First-principles data

Within linear response in r2SCAN, intermetallic Sc4Tc3Ni (Im-3m, #229) (spin-orbit: if heavy) is found to have an electron-phonon coupling λ of 1.46.
Within linear response in r2SCAN, intermetallic LiAl2 (P6_3/mmc, #194) is found to have an electron-phonon coupling λ of 0.45.
HfZr3N4 (hafnium zirconium nitride) (Pm-3m, #221) was studied in linear response in r2SCAN, where its electron-phonon coupling λ equals 0.85.
intermetallic MgNb6In2 (I4/mmm, #139) (spin-orbit: if heavy) was studied in linear response in r2SCAN, where its electron-phonon coupling λ equals 0.82.
MoTc4Si3 (I4/mcm) (spin-orbit: if heavy) was studied in linear response in r2SCAN, where its electron-phonon coupling λ equals 1.41.
Within linear response in r2SCAN, TmGaSi (thulium gallium silicide) (I4_1md, #109) is found to have an electron-phonon coupling λ of 0.20.
Within linear response in r2SCAN, Mg3B2O2 (R-3m, #166) (spin-orbit: if heavy) is found to have an electron-phonon coupling λ of 0.60.
Within linear response in r2SCAN, Nb3Cu (P4/nmm) (spin-orbit: if heavy) is found to have an electron-phonon coupling λ of 0.75.
Within linear response in PBEsol, NbMo4N3 (niobium molybdenum nitride) (C2/m, #12) is found to have an electron-phonon coupling λ of 1.24.
Sc2AsS (R-3m, #166) (spin-orbit: if heavy) was studied in linear response in r2SCAN, where its electron-phonon coupling λ equals 0.32.
Within linear response in PBEsol, intermetallic Ti2Nb2V3Zn5 (P-6m2, #187) is found to have an electron-phonon coupling λ of 0.46.
Within linear response in r2SCAN, AlB2-type VB2 (P6/mmm, #191) is found to have an electron-phonon coupling λ of 0.32.